| Formula | Symmetry | Functional | Volume [Å³ per atom] |
|---|---|---|---|
| AsOBr3 | No. 62 | r2SCAN+D4 | 29.1 |
| FePd2Cd | I4/mmm | DFT-r2SCAN | 15.4 |